MgGa2PbN4 (space group I-42m) / GGA-PBEsol / harmonic mean of the directional hole effective masses: 0.218 mₑ / GH: 69.66 GPa / E_VRH: 179.9 GPa / second-order elastic constant C11: 189.4 GPa / second-order elastic constant C12: 119.8 GPa
B2CS (space group I-42d) / GGA-PBEsol / harmonic mean of the directional hole effective masses: 0.334 mₑ / GH: 218.3 GPa / E_VRH: 493.2 GPa / second-order elastic constant C11: 460.9 GPa / second-order elastic constant C12: 83.66 GPa
Sr2BN2Cl (space group R-3m) / r²SCAN (remark: doubtful) / harmonic mean of the directional hole effective masses: 3.789 mₑ
cubic TaNb₃Co₄Ge₄ (space group No. 215) / GGA-PBEsol (remark: doubtful) / harmonic mean of the directional hole effective masses: 0.595 mₑ
monoclinic AgAlSTe (space group No. 9) / optB86b-vdW / harmonic mean of the directional hole effective masses: 0.345 mₑ
tetragonal CaMgS₂ (space group No. 123) / GGA-PBEsol / harmonic mean of the directional hole effective masses: 0.441 mₑ / GH: 45.72 GPa / E_VRH: 112.0 GPa / second-order elastic constant C11: 127.1 GPa / second-order elastic constant C12: 46.76 GPa
monoclinic Ag₂HSeI (space group No. 11) / TASK / harmonic mean of the directional hole effective masses: 0.617 mₑ
NaMgAsO4 (space group I-4) / r²SCAN+D3(BJ)-ATM (remark: doubtful) / harmonic mean of the directional hole effective masses: 5.831 mₑ
BeMg3Se4 (space group I-42m) / GGA-PBEsol / harmonic mean of the directional hole effective masses: 0.464 mₑ / GH: 20.33 GPa / E_VRH: 54.21 GPa / second-order elastic constant C11: 71.88 GPa / second-order elastic constant C12: 45.32 GPa
tetragonal CaSiAs₂ (space group No. 122) / AM05 / harmonic mean of the directional hole effective masses: 0.255 mₑ
BaSr3Mg2Sb2As2 (space group Cm) / r²SCAN / harmonic mean of the directional hole effective masses: 0.453 mₑ / largest normal-mode wavenumber at the simulation cell's Brillouin-zone center: 255.2 cm^-1 / ΔH_mix relative to BaSr₃Mg₂Sb₄ (Cm) and BaSr₃Mg₂As₄ (Cm): -2.261 meV atom⁻¹
trigonal AlSnTe₃ (space group No. 162) / r²SCAN+rVV10 / harmonic mean of the directional hole effective masses: 0.528 mₑ
rhombohedral ZnSb₂S (space group No. 160) / PBEsol+D3 (remark: doubtful: the gap is so narrow that the bands may be inverted) / harmonic mean of the directional hole effective masses: 0.154 mₑ
monoclinic CaPb₂Br₅Cl (space group No. 8) / rVV10 (remark: doubtful) / harmonic mean of the directional hole effective masses: 2.760 mₑ
rhombohedral BeMg₄S₃Te₂ (space group No. 160) / GGA-PBEsol / harmonic mean of the directional hole effective masses: 0.464 mₑ / GH: 8.22 GPa / E_VRH: 23.34 GPa / second-order elastic constant C11: 57.79 GPa / second-order elastic constant C12: 48.26 GPa
MgCdSnS3 (space group P3m1) / EV93 / harmonic mean of the directional hole effective masses: 0.621 mₑ